Computed values

Ni_2 on single-layer MoTe2, lowest-energy geometry found, no chemical reaction with the support
functional: GGA-PBEsol
remark: the same calculation in r2SCAN+rVV10 missed its lab check; an atom lies within the surface; rests on an intact structure that is metastable against reacting with the surface
energy gain per atom on clustering of isolated adatoms (positive if clustering is favourable): -0.34 eV
detachment energy of one atom to an isolated adatom: -0.68 eV
energy per metal atom referenced to the bulk phase of the metal: 1.22 eV
binding energy per atom relative to free atoms (positive = bound): 4.24 eV

cluster of 2 In atoms on the clean W termination of WC(0001), lowest-energy geometry found, no chemical reaction with the support
functional: r2SCAN+rVV10
remark: this method missed its lab check
energy gain per atom on clustering of isolated adatoms (positive if clustering is favourable): 0.19 eV
detachment energy of one atom to an isolated adatom: 0.37 eV
binding energy per atom relative to free atoms (positive = bound): 3.20 eV